orthorhombic potassium cyanide(001) slab (Pmmn), t_film = 10.5 Å by PBEsol+D3(BJ) => electron affinity 1.7 eV